DFT results

At the r²SCAN level, GdCoOs (space group Imma, No. 74) shows a μ_Gd of 7.25 μB, a μ_Co of -1.71 μB and a μ_Os of -0.42 μB.